We ran DFT-PBEsol on Sr2GaO3H (space group I4mm) and found that its electron effective mass m* is 0.46 m_e. We ran TASK on ZnSiO3 (zinc metasilicate) (space group R3c) and found that its electron effective mass m* is 0.37 m_e. When NaScS2 (space group P-3m1) is calculated with WC+SOC, the electron effective mass m* is 0.93 m_e. When Li2Ta2SeS3 (space group P3m1) is calculated with DFT-PBEsol, the electron effective mass m* is 0.46 m_e. When CaSnWO6 (space group P312) is calculated with DFT (LDA), the electron effective mass m* is 0.62 m_e. When Cs3SbS3 (space group R3m) is calculated with DFT-r2SCAN, the electron effective mass m* is 0.79 m_e. We ran DFT-r2SCAN on Tl2CdZnF6 (space group Fm-3m) and found that its electron effective mass m* is 0.57 m_e. When BeCdGeSO3 (space group P1) is calculated with DFT-r2SCAN, the electron effective mass m* is 0.30 m_e. We ran DFT-r2SCAN on wolframite-type MgMoO4 (space group P2/c) and found that its electron effective mass m* is 1.81 m_e. When Ag2ZnSnS3Se (space group Cm) is calculated with DFT-HSE06, the electron effective mass m* is 0.16 m_e. When Cs3RbCa4As2Sb2 (space group I4mm) is calculated with DFT-r2SCAN, the electron effective mass m* is 0.26 m_e. When K4LiI5 (space group R-3m) is calculated with EV93, the electron effective mass m* is 0.37 m_e. When Cu2CrS4 (space group I-42m) is calculated with rVV10 (remark: doubtful: the gap is so narrow that the bands may be inverted), the electron effective mass m* is 1.55 m_e. We ran AK13 on MgAg2SiTe4 (space group I-4) (remark: doubtful) and found that its electron effective mass m* is 0.29 m_e. We ran DFT-r2SCAN on SnPtO4 (space group I4_1md) and found that its electron effective mass m* is 0.46 m_e. We ran DFT-r2SCAN on Pb3Zr2HfO9 (space group P3m1) and found that its electron effective mass m* is 0.37 m_e. When RbAgHfF6 (space group P312) is calculated with DFT-PBEsol, the electron effective mass m* is 0.69 m_e. We ran TASK on LiSc2NbO6 (space group R3) and found that its electron effective mass m* is 2.75 m_e. When KClF6 (space group R-3) is calculated with MGGAC (remark: doubtful), the electron effective mass m* is 3.30 m_e. We ran DFT-PBEsol on Cu2InGaS4 (space group I-42m) (remark: doubtful: the gap is so narrow that the bands may be inverted) and found that its electron effective mass m* is 0.06 m_e. When GeSi3 (space group P-4m2) (at 1.5 GPa) is calculated with DFT-PBEsol (remark: doubtful: the gap is so narrow that the bands may be inverted), the electron effective mass m* is 0.29 m_e. When K2Li4BiSb (space group Pmm2) is calculated with DFT-PBEsol, the electron effective mass m* is 0.17 m_e. When NaAlSnS4 (space group I-4) is calculated with DFT-PBEsol, the electron effective mass m* is 0.41 m_e. When Al3P2As (space group C2/m) is calculated with DFT-PBEsol (remark: doubtful), the electron effective mass m* is 0.19 m_e. When In2Al3GaP4Sb2 (space group Cm) is calculated with DFT-HSE06, the electron effective mass m* is 0.15 m_e. When Sr3SiO (space group Imma) is calculated with DFT-HSE06, the electron effective mass m* is 0.14 m_e. When Y3BiS4Se2 (space group Pm) is calculated with MGGAC, the electron effective mass m* is 0.77 m_e. We ran DFT-r2SCAN on Al4GaNAs4 (space group I-4) (remark: doubtful) and found that its electron effective mass m* is 0.31 m_e. When CsRb3Se2 (space group P-4m2) is calculated with HSEsol, the electron effective mass m* is 0.33 m_e. When RbAlPH (space group P63mc) is calculated with DFT-r2SCAN, the electron effective mass m* is 0.43 m_e. We ran HSE06+D3(BJ) on Hg3Sb2BrCl (space group P1) and found that its electron effective mass m* is 0.12 m_e. When Na4GaICl4 (space group C2/m) is calculated with DFT-PBEsol, the electron effective mass m* is 0.69 m_e.